DFT results

With PBEsol, we obtain for the neutral silicon vacancy (VSi) in K3SiTe3 [C2/m, #12] (28-atom simulation cell, with respect to the elemental phases) an E_f of 2.70 eV.
With SCAN, we obtain for GaAlP2Te4Se4 [P1, #1] a conduction-band effective mass of 0.59 m₀.
Calculations on SnAg2S2Se [Cmc21, #36] with PBEsol (remark: without LO-TO splitting) yield an ω_max(Γ) of 347 cm⁻¹.
Calculations on yttrium nickel arsenide (YNi4As2) [P42/mnm, #136] with HSE06 yield a theoretical bandgap of 0.00 eV.
Calculations on intermetallic VCo5 [Cmmm, #65] with vdW-DF-cx (remark: doubtful: it includes the strain energy of another functional's geometry) yield an E_f of -0.10 eV per atom.
With r2SCAN, we obtain for the (11-20) surface plane of scandium zirconium nitride (ScZrN2) [R-3m, #166] (film thickness 4.8 Å) a density of states within about 0.2 eV of the Fermi energy of 0.433 states/eV per atom.
Calculations on zinc-blende AlP with r2SCAN yield a mean atomic volume of 20.6 A^3/atom.
Calculations on the (11-20) surface plane of Li2Ba2SbBi [P-6m2, #187] (film thickness 7.4 Å) with r2SCAN yield a surface energy per unit area of 0.71 J/m^2.
With r2SCAN+rVV10, we obtain for In6GaAlN6As2 [Cm, #8] an average distance d_avg from Al to the 3 nearest atoms of 1.939 Å and an average distance d_avg from Ga to the 3 nearest atoms of 2.032 Å.
With SG4, we obtain for the (11-20) surface plane of GaZnAsS [R3m, #160] (film thickness 13.7 Å) an electron affinity χ of 3.75 eV.
Calculations on the (1 0 0) surface plane of Al2GaAsSb2 [I-4m2, #119] (film thickness 10.6 Å) with HISS yield a theoretical bandgap of 1.23 eV.
Calculations on a silver substitutional on germanium (AgGe) in α-cristobalite GeO2 [P41212, #92] (1/8 substitution) with OFR2 (remark: doubtful: it includes the strain energy of another functional's geometry) yield a substitutional energy of 7.19 eV.
Calculations on titanium niobium sulfide (TiNb3S8) [P-3m1, #164] with optPBE-vdW yield a theoretical bandgap of 0.00 eV.
Calculations on the (0 1 0) surface plane of intermetallic CaRhZn [Pnma, #62] (film thickness 8.7 Å) with rMS-RPBEl yield a density of states within about 0.2 eV of the Fermi energy of 0.392 states/eV per atom.
Calculations on palladium tin selenide (Pd5SnSe2) [I4/mmm, #139] with rVV10 yield a softest optical mode frequency at q = 0 (negative if unstable) of 60.07 cm⁻¹.
With PBEsol, we obtain for Sn substituting for Zn in ZnSiO3 [Ibam] (1 in 8) a lattice parameter along the a axis of 9.588 Å, a length of lattice vector b of 10.55 Å, a unit-cell edge length c of 5.469 Å, an average nearest-neighbor distance at the 4-coordinate dopant site of 2.261 Å and a change in average atomic volume of -1.440 %.